DFT results

r2SCAN run on Ti:HfO2 in the antipolar Pbca phase, 12.5 cation% Ti, clamped to the polar phase's (001) plane at +2% biaxial strain, in its own lowest orientation, one quasi-random Hf28Ti4O64 cell (remark: not checked against measurements) finished: shortest axis of the pseudocubic unit cell = 4.891 Å, intermediate axis length of the pseudocubic unit cell = 5.090 Å, long-axis lattice parameter of the pseudocubic cell = 5.343 Å
r2SCAN+rVV10 run on N-doped Pca2₁ ZrO2 with N substituting on 3.12% of the anion sublattice and compensating O vacancies on 1.56% of O sites, clamped to the polar phase's (001) plane at +2% biaxial strain, in its own lowest orientation, Zr32O61N2 cell (remark: not checked against measurements) finished: shortest axis of the pseudocubic unit cell = 5.006 Å, intermediate axis length of the pseudocubic unit cell = 5.166 Å, long-axis lattice parameter of the pseudocubic cell = 5.372 Å
r2SCAN+rVV10 run on m-phase Hf0.5Zr0.5O2 (P21/c) containing lanthanum at 12.5% and molybdenum at 6.25% of all cations, stress-free, one quasi-random Hf13Zr13La4Mo2O64 cell (remark: not checked against measurements; the monoclinic phase is strongly distorted) finished: shortest axis of the pseudocubic unit cell = 5.153 Å, intermediate axis length of the pseudocubic unit cell = 5.205 Å, long-axis lattice parameter of the pseudocubic cell = 5.464 Å
r2SCAN run on Sc/F co-doped Hf0.5Zr0.5O2 (antipolar o-phase, Pbca, 3.12% Sc on cation sites, 1.56% F on anion sites), stress-free, one quasi-random Zr16Hf15ScO63F cell (remark: not checked against measurements) finished: shortest axis of the pseudocubic unit cell = 5.026 Å, intermediate axis length of the pseudocubic unit cell = 5.083 Å, long-axis lattice parameter of the pseudocubic cell = 5.248 Å